Simulation summary

Formula; Case; Method; Remark; Result
Cd-doped wurtzite ZnO with Cd on 25% of cation sites; (0001)-oriented film at +2% biaxial strain, single Zn36Cd12O48 special quasirandom structure, lowest unconstrained polarization-switching path found for 48 formula units; HSE06 on r2SCAN+rVV10 geometries; -; calculated VBM–CBM gap (at the transition state) 2.06 eV
bilayer of BiTeCl (Te-Bi-Cl from the bottom) on BiTeCl (Cl-Bi-Te from the bottom) in AcB CaB stacking; stacking sequence read from the bottom up, capital letters denote anions; HSE06 on r2SCAN+rVV10 geometries; not checked against measurements; calculated VBM–CBM gap 1.88 eV
(Be, Sn) co-doped layered hexagonal AlN with 16.7% Be and 16.7% Sn on the cation sites, layers held flat; fully relaxed, single Al32Be8Sn8N48 SQS; HSE06 on r2SCAN+rVV10 geometries; this method missed its lab check; calculated VBM–CBM gap (counting any defect levels) 2.17 eV
polar orthorhombic Hf0.5Zr0.5O2 with Sn substituting for 6.25% of the cations; (001) film, ε_xx = ε_yy = +2%, single SQS cell (Hf15Zr15Sn2O64); HSE06 on r2SCAN+rVV10 geometries; not checked against measurements; calculated VBM–CBM gap (counting any defect levels) 5.42 eV
O-deficient orthorhombic Pca2_1 ZrO2 with uncompensated vacancies on 1.56% of the O sites; (111) film, biaxial strain of +2%, Zr32O63 cell, uniform switching in which the structure passes through the tetragonal phase; HSE06 on r2SCAN+rVV10 geometries; -; calculated VBM–CBM gap (at the transition state) 2.35 eV
B1 CaO with 1 substitutional Mg on the Ca sublattice per 16-formula-unit supercell; stress-free, space group Im-3m; DD-PBE0 on r2SCAN+rVV10 geometries; not checked against measurements; calculated VBM–CBM gap 6.27 eV
aluminum-doped HfO2 in the polar Pca2_1 phase, Al on 12.5% of cation sites with compensating V_O on 3.12% of O sites; (111)-oriented film at -2% biaxial strain, single Hf28Al4O62 special quasirandom structure, lowest unconstrained polarization-switching path found for 32 formula units; HSE06 on r2SCAN+rVV10 geometries; "a more distorted form of the stress-free polar phase is lower; the saddle is unconfirmed"; calculated VBM–CBM gap (at the transition state) 5.43 eV
wz-AlN:Li,Ta with 4.17% Li and 4.17% Ta as percentages of all cation sites; stress-free, one Al44Li2Ta2N48 SQS, homogeneous ferroelectric reversal along the path through the layered-hexagonal nonpolar reference; HSE06 on r2SCAN+rVV10 geometries; -; calculated VBM–CBM gap (at the transition state) 2.99 eV
antipolar Pbca HfO2 with a cation-site Sr fraction of 3.12% and O-site vacancy fractions of 1.56% compensating plus 3.12% uncompensated; fully relaxed, single Hf31SrO61 SQS; HSE06 on r2SCAN+rVV10 geometries; not checked against measurements; calculated VBM–CBM gap (counting any defect levels) 1.48 eV
perovskite BaTiO3 with 1 Mg for Ti and 1 O vacancy in 8 formula units; lowest arrangement found, stress-free, space group Cm; r2SCAN+rVV10; not checked against measurements; calculated VBM–CBM gap 2.29 eV
(Sr, Ge) co-doped layered hexagonal GaN with 12.5% Sr and 12.5% Ge on the cation sites, layers held flat; fully relaxed, single Ga36Sr6Ge6N48 SQS; DFT (PBEsol); the same calculation in HSE06 missed its lab check; calculated VBM–CBM gap (counting any defect levels) 0.59 eV
germanium and tin co-doped ZrO2, antipolar orthorhombic phase (Pbca), at 6.25% and 6.25% of cation sites, respectively; fully relaxed, single Zr28Ge2Sn2O64 SQS; HSE06 on r2SCAN+rVV10 geometries; not checked against measurements; calculated VBM–CBM gap (counting any defect levels) 4.99 eV
Al-substituted m-phase ZrO2 (P21/c) with an Al cation fraction of 12.5% and a compensating O-vacancy fraction of 3.12%; on a (001) polar-phase template at 0% epitaxial strain, in its own energetically favored orientation, one Zr28Al4O62 quasirandom configuration; r2SCAN+rVV10; not checked against measurements; calculated VBM–CBM gap (counting any defect levels) 4.19 eV
Y-substituted m-phase Hf0.25Zr0.75O2 (P21/c) with an Y cation fraction of 6.25% and a compensating O-vacancy fraction of 1.56%; fully relaxed, single Zr23Hf7Y2O63 SQS; hybrid DFT (HSE06); not checked against measurements; calculated VBM–CBM gap (counting any defect levels) 5.27 eV
antipolar orthorhombic (Pbca) HfO2 with Ba on 3.12% of the cation sites and Nb on 6.25% of the cation sites; stress-free, one quasi-random Hf29Nb2BaO64 cell; DFT (PBEsol); not checked against measurements; calculated VBM–CBM gap (counting any defect levels) 2.75 eV
a (111) superlattice of rock-salt MgO and BeO; 4 and 2 cation planes in turn, stress-free, space group P21/m; DD-PBE0 on r2SCAN+rVV10 geometries; not checked against measurements; calculated VBM–CBM gap 8.42 eV